First-principles data

We ran rev-vdW-DF2 on an ordered monolayer of the thiol C8H18S (R-SH → RS* + H*, R = octyl, H* on a surface anion) on bare rutile GeO2(110) (4.2 molecules per nm², 3 per cell) (remark: this kind of calculation missed its lab check; sensitive to the slab's thickness; such tilts were far too large; not every molecule is bonded to the surface; protons moved, so the layer isn't quite the equation's product) and found that its average cant angle of the tails, measured from the surface normal is 38.3 degrees.
We ran rev-vdW-DF2 on an ordered monolayer of the amine C8H19N (R-NH2 → RNH2*, R = octyl) on uncoated wurtzite-phase ZnO (101̄0) (4.47 × 10¹⁴ molecules/cm², 3 per cell) (remark: this kind of calculation missed its lab check; such tilts were far too large) and found that its average cant angle of the tails, measured from the surface normal is 41.7 degrees.
We ran rev-vdW-DF2 on an ordered monolayer of the amine C18H39N (R-NH2 → RNH2*, R = octadecyl) on clean (11̄02) facet of α-phase Al₂O₃ (2.74 × 10¹⁴ molecules/cm², 2 per cell) (remark: this kind of calculation missed its lab check; such tilts were far too large) and found that its average cant angle of the tails, measured from the surface normal is 61 degrees.
When an ordered monolayer of the thiol C11H24S (R-SH → RS* + ½ H2, R = undecyl) on clean RuAl(110) surface (3.19 × 10¹⁴ molecules/cm², 2 per cell) is calculated with rev-vdW-DF2 (remark: this kind of calculation missed its lab check; r2SCAN+rVV10's magnetism here may be an artefact; such tilts were far too large), the average cant angle of the tails, measured from the surface normal is 54 degrees.
When an ordered monolayer of the thiol C11H25NS (R-SH → RS* + H*, R = 11-aminoundecyl, H* on a surface anion) on bare monoclinic HfO2(001) (2.53 molecules per nm², 2 per cell) is calculated with rev-vdW-DF2 (remark: this kind of calculation missed its lab check; such tilts were far too large), the average cant angle of the tails, measured from the surface normal is 62.5 degrees.
We ran rev-vdW-DF2 on an ordered monolayer of the alkyne C8H6 (Si-H* + R-C≡CH → Si-CH=CHR*, R = phenyl) on H-terminated Si(110) (one H per surface Si atom) (4.79 × 10¹⁴ molecules/cm², 2 per cell) (remark: this kind of calculation missed its lab check; such tilts were far too large) and found that its average cant angle of the tails, measured from the surface normal is 22 degrees.
We ran rev-vdW-DF2 on an ordered monolayer of the carboxylic acid C5H10O2 (R-COOH → RCOO* + H*, R = butyl, H* on a surface anion) on bare tetragonal SrTiO3(001), TiO2-ended (4.95 × 10¹⁴ molecules/cm², 3 per cell) (remark: this kind of calculation missed its lab check; such tilts were far too large) and found that its average cant angle of the tails, measured from the surface normal is 27.7 degrees.
When an ordered monolayer of the alkyne C8H6 (R-C≡CH → RCC* + ½ H2, R = phenyl) on bare Ag(111) (4.63 molecules per nm², 2 per cell) is calculated with rev-vdW-DF2 (remark: this kind of calculation missed its lab check; such tilts were far too large), the average cant angle of the tails, measured from the surface normal is 13 degrees.